Simulation summary

According to DFT (PBEsol), a neutral La vacancy (11-fold site) in La2CoGe2 in C2/m (30-atom cell) has an electronic density of states near the Fermi level (within about 0.4 eV) of 0.846 states/eV per atom.
At the DFT (r2SCAN) level, the (112̄0) Co₂HfP₂ surface in P3̄m1, #164 (film thickness 12.7 Å) shows an E_surf of 2.07 J m-2.